Calculated properties

Compound	Symmetry	Method	Result
Nb<sub>6</sub>Mo<sub>5</sub>Fe	Immm, orthorhombic	r2SCAN meta-GGA	minimum niobium–molybdenum bond distance d<sub>min</sub> 2.74 Å; minimum niobium–iron bond distance d<sub>min</sub> 2.76 Å
Hf<sub>4</sub>AuAlN<sub>2</sub>	P-6m2, hexagonal	r2SCAN meta-GGA	minimum hafnium–nitrogen bond distance d<sub>min</sub> 2.23 Å; minimum hafnium–gold bond distance d<sub>min</sub> 2.90 Å; minimum hafnium–aluminum bond distance d<sub>min</sub> 2.93 Å
MnRhO4	P21/c	r²SCAN+U	minimum manganese–oxygen bond distance d<sub>min</sub> 1.88 Å; minimum rhodium–oxygen bond distance d<sub>min</sub> 1.93 Å
Pd<sub>4</sub>SnSb<sub>3</sub>	Imm2, orthorhombic	r2SCAN meta-GGA	minimum palladium–antimony bond distance d<sub>min</sub> 2.73 Å; minimum palladium–tin bond distance d<sub>min</sub> 2.76 Å